DFT results

r²SCAN+rVV10 gives Os1 P4 in P-1 a volume per atom of 16.2 Å³/atom.